* Ca2Ru3O8 in C2/m, (100) surface, ending in Ca over 2 O, from the bulk band edges: r2SCAN IP 2.89 eV
* Hg2CdS3 in Cc, No. 9, neutral vacancy on the Cd sublattice, Cd-rich limit: r²SCAN+rVV10 formation energy 3.29 eV
* ZnFeSnO4 in Imma, (101) surface, ending in Fe over Zn: r2SCAN electron work function 3.84 eV
* Cd2ZnSe3 in Imm2, No. 44, vacancy on the Zn sublattice: r²SCAN+rVV10 with HSE06 band edges 300 K emission peak width (FWHM) for capture of a CBM electron by the -1 charge state 0.37 eV
* cubic CaF2, F-F pair (F(i)–F(i)): HSE06 association energy (F(i)× + F(i)× ⇌ (F(i)–F(i))×, positive = bound) 0.15 eV, association energy (F(i)′ + F(i)× ⇌ (F(i)–F(i))′, positive = bound) 0.11 eV, association energy (F(i)′ + F(i)′ ⇌ (F(i)–F(i))′′, positive = bound) -0.21 eV
* Sr2YGaTe5 in Cmc21, neutral Te vacancy, site 4a at 0 0.5 0.92, Te-rich: r²SCAN+rVV10 energy of formation with atoms fixed at their unrelaxed positions 2.70 eV, change in total magnetic moment 0.0 Bohr magnetons
* MgAl2S4 in Pnma, No. 62, Al antisite on the Mg site: r²SCAN with HSE06 band edges (remark: further charges may be stable) number of unpaired electrons in the +1 charge state 0.00, number of unpaired electrons in the 0 charge state 1
* CuAl0.375Ga0.625Te2 in I-42d, No. 122, disordered solid solution: HSE06 Eg to the CB edge at the BZ-boundary k-point (0.5, 0.5, 0) 1.74 eV, energy gap Eg from the VBM to the CB valley at k ≈ (0.06, 0, 1) 1.88 eV
* HfVO4(100) surface in I4_1md, No. 109, O-terminated, with O and Hf2V2O4 beneath: r²SCAN+U E_surf 0.62 J/m^2
* Heusler Rh2MnAl(100) surface, terminated by 2 Rh, with MnAl beneath and, on the other side, MnAl-terminated, with 2 Rh beneath: r2SCAN average surface energy of the two slab faces 2.52 J/m^2, mean direction-averaged surface stress (tensile positive) 1.3 N/m
* CaBi2O4(10-1) surface in C2/m, No. 12, O-terminated, with O and Bi beneath, from the bulk band edges: HSE06 EA 3.87 eV
* Pt2PdSn(100) surface in P4/mmm, No. 123, terminated by a half-occupied layer of PtPd, with PtSn beneath: r2SCAN displacement of surface platinum atoms away from the middle of the slab -0.30 Å, displacement of surface palladium atoms away from the middle of the slab -0.23 Å
* Si2N2O in Cmc2_1, No. 36, O-O pair (O(N)–O(N)): HSE06 association energy (p-type limit, EF = Ev, positive = bound) -0.86 eV
* θ-Al2O3 in C2/m, F on O's site next to interstitial H: r2SCAN (2+/0) thermodynamic transition level above the valence band edge 2.74 eV, (0/2−) thermodynamic transition level above the valence band edge 5.75 eV
* rammelsbergite (NiAs2) in Pnnm, (010) surface, ending in As over Ni: r2SCAN electron work function 4.99 eV
* rutile GeO2 in P42/mnm, N on O's site next to a vacancy of O: r2SCAN metastable (3+/2+) thermodynamic transition level above the valence band edge -1.17 eV, metastable (1+/0) thermodynamic transition level above the valence band edge 2.42 eV, metastable (0/1−) thermodynamic transition level above the valence band edge 1.89 eV